PBEsol ΔSCF on r2SCAN+rVV10 geometries predicts that a Cl atom (bonded to W, and to Ti of the surface; Cl-W 2.56 Å, Cl-surface Ti 2.45 Å) of intact adsorbed WOCl4 on pristine TiN (100) facet (adsorbed at a surface density of 0.86 × 10¹⁴ per cm²) (remark: its lab check passed, but had no case like this) has a Cl 2p3/2 BE (vs. EF, one-point calibration to experiment) of 198.80 eV.